Computed values

Calculations on C10H6N2O4S2 (space group No. 14) with r2SCAN + spin-orbit coupling yield a valence spin splitting of 0.00 meV, a valence spin splitting coefficient α of 0.00 eV Å, a conduction spin splitting of 0.00 meV and a conduction spin splitting coefficient α of 0.00 eV Å.
With r2SCAN + spin-orbit coupling, we obtain for platinum(IV) sulfate (space group No. 12) a valence spin splitting of 0.00 meV, a valence spin splitting coefficient α of 0.00 eV Å, a conduction spin splitting of 0.00 meV and a conduction spin splitting coefficient α of 0.00 eV Å.
With r2SCAN + spin-orbit coupling, we obtain for AlGePo (space group No. 166) a valence spin splitting of 0.00 meV, a valence spin splitting coefficient α of 0.00 eV Å, a conduction spin splitting of 0.00 meV and a conduction spin splitting coefficient α of 0.00 eV Å.
Calculations on C7H13NO2S2 (space group No. 4) with r2SCAN + spin-orbit coupling yield a valence spin splitting of 1 meV and a conduction spin splitting of 0.00 meV.
With r2SCAN + spin-orbit coupling, we obtain for RbNa2BiCl6 (space group No. 146) a valence spin splitting of 22 meV, a conduction spin splitting of 26 meV and a conduction spin splitting coefficient α of 0.16 eV Å.
With r2SCAN + spin-orbit coupling, we obtain for Ba3Sr3As4P2 (space group No. 189) a valence spin splitting of 0.00 meV, a valence spin splitting coefficient α of 0.06 eV Å and a conduction spin splitting of 0.00 meV.
Calculations on SrYAgSe3 (space group No. 12) with r2SCAN + spin-orbit coupling yield a valence spin splitting of 0.00 meV, a valence spin splitting coefficient α of 0.00 eV Å, a conduction spin splitting of 0.00 meV and a conduction spin splitting coefficient α of 0.00 eV Å.
With r2SCAN + spin-orbit coupling, we obtain for TiTa(PO4)3 (space group No. 161) a valence spin splitting of 0.00 meV and a conduction spin splitting of 0.00 meV.
Calculations on RbGaTe2 (space group I4/mcm) with r2SCAN + spin-orbit coupling yield a valence spin splitting of 0.00 meV, a valence spin splitting coefficient α of 0.00 eV Å, a conduction spin splitting of 0.00 meV and a conduction spin splitting coefficient α of 0.00 eV Å.
With r2SCAN + spin-orbit coupling, we obtain for Tl2BeSnS4 (space group No. 82) a valence spin splitting of 0.00 meV and a conduction spin splitting of 320 meV.
With r2SCAN + spin-orbit coupling, we obtain for C10H4S4 (space group No. 20) a valence spin splitting of 1 meV and a conduction spin splitting of 1 meV.
With r2SCAN + spin-orbit coupling, we obtain for LaCuTeS (space group No. 166) a valence spin splitting of 0.00 meV, a valence spin splitting coefficient α of 0.00 eV Å, a conduction spin splitting of 0.00 meV and a conduction spin splitting coefficient α of 0.00 eV Å.